Computed values

We ran r2SCAN+rVV10 on neodymium scandate (100) covered by δ-NbN (100) (remark: this method failed a lab check: work of separation) and found that its W_sep is 2.08 J m-2.
We ran r2SCAN+rVV10 on I-42m Ag2ZnSnS4(001) on R-3 YI3(0001) and found that its W_sep is 0.286 J m-2, its closest atomic contact across the interface is 2.99 Å and its dipole-induced potential shift at the interface is 0.625 eV.
We ran r2SCAN+rVV10 on scheelite-structured YLF (112) covered by platinum (001) (remark: this method failed a lab check: a work of adhesion's change between two substrates) and found that its W_sep is 0.530 J m-2, its Wad (capped at 2γ_metal) is 0.530 J m-2 and its angle of contact is 142 °.
When AlInP2 (100) [zincblende (110)] covered by ruthenium diselenide (100) is calculated with r2SCAN+rVV10, the W_sep is 1.21 J m-2, the closest atomic contact across the interface is 2.41 Å and the dipole-induced potential shift at the interface is -0.212 eV.